Ni3Cr–a-HfO2 interface | r2SCAN (remark: a learned potential made the glass) | vacuum WF of the gate electrode with the dielectric removed 4.347 eV | unrelaxed work of adhesion 2.226 J/m²